Computed values

HSE predicts that Pd_Si in beta-trisilicon tetranitride (charge -2, spin 1, about Cs symmetry, nucleus: N with 2 Si at 1.65 Å and 1 Pd at 2.06 Å, 2.06 Å from the atom with the most spin) has a principal component of A(¹⁴N) with the smallest absolute value of 18.2 MHz, a ¹⁴N A-tensor eigenvalue of intermediate magnitude of 18.2 MHz, a largest-magnitude principal component of the nitrogen-14 hyperfine interaction of 31.4 MHz and a part of the ¹⁴N hyperfine constant a_iso due to core-electron spin polarization of -3.97 MHz.

HSE predicts that Be on Al's site next to Sc on Al's site in wurtzite AlN (P63mc) (charge +1, spin 1, about C1 symmetry, nucleus: N with 3 Al at 1.89 Å, with the most spin) has a principal component of A(¹⁴N) with the smallest absolute value of -6.94 MHz, a ¹⁴N A-tensor eigenvalue of intermediate magnitude of -6.97 MHz, a largest-magnitude principal component of the nitrogen-14 hyperfine interaction of 46.0 MHz and a part of the ¹⁴N hyperfine constant a_iso due to core-electron spin polarization of -17.5 MHz.

HSE gives Co_Si in sinoite (disilicon dinitride oxide) (charge -2, spin 3/2, about C1 symmetry, nucleus: N with 2 Si at 1.65 Å and 1 Co at 1.96 Å, 1.96 Å from the atom with the most spin, the lower in isotropic coupling's size of 2 such) a principal component of A(¹⁴N) with the smallest absolute value of 3.42 MHz, a ¹⁴N A-tensor eigenvalue of intermediate magnitude of 4.21 MHz, a largest-magnitude principal component of the nitrogen-14 hyperfine interaction of 6.14 MHz and a part of the ¹⁴N hyperfine constant a_iso due to core-electron spin polarization of -0.64 MHz.

HSE predicts that Cd on Ga's site next to Mn on Ga's site in wurtzite GaN (P63mc) (charge +1, spin 1, about Cs symmetry, nucleus: N with 1 Mn at 1.74 Å, 2 Ga at 2.01 Å and 1 Cd at 2.28 Å, 1.74 Å from the atom with the most spin) has a principal component of A(¹⁴N) with the smallest absolute value of -1.37 MHz, a ¹⁴N A-tensor eigenvalue of intermediate magnitude of -2.07 MHz, a largest-magnitude principal component of the nitrogen-14 hyperfine interaction of -8.34 MHz and a part of the ¹⁴N hyperfine constant a_iso due to core-electron spin polarization of 1.99 MHz.

HSE gives a vanadium substitutional on boron in cubic boron nitride (F-43m, cubic) (charge -1, spin 3/2, about C3v symmetry, nucleus: N with 4 B at 1.56 to 1.59 Å, 3.01 Å from the atom with the most spin, mean of 3 alike) a principal component of A(¹⁴N) with the smallest absolute value of 2.29 MHz, a ¹⁴N A-tensor eigenvalue of intermediate magnitude of 2.35 MHz, a largest-magnitude principal component of the nitrogen-14 hyperfine interaction of 2.90 MHz and a part of the ¹⁴N hyperfine constant a_iso due to core-electron spin polarization of 0.06 MHz.

HSE predicts that the N_O-Al_Zr complex in monoclinic zirconium(IV) oxide (charge +3, spin 1/2, on the O site with 3 Zr at a mean 2.09 Å, about C1 symmetry, nucleus: N with 2 O at 1.30 to 1.35 Å, 1 Al at 1.92 Å and 1 Zr at 2.86 Å, part of the defect and with the most spin) has a principal component of A(¹⁴N) with the smallest absolute value of 5.59 MHz, a ¹⁴N A-tensor eigenvalue of intermediate magnitude of 6.77 MHz, a largest-magnitude principal component of the nitrogen-14 hyperfine interaction of 108 MHz and a part of the ¹⁴N hyperfine constant a_iso due to core-electron spin polarization of -33.3 MHz.